DFT results

GaAl5N6 (space group P31m)
functional: PBEsol
electron effective mass: 0.28 m₀

TiSiC2 (space group Ima2)
functional: PBE
electron effective mass: 0.81 m₀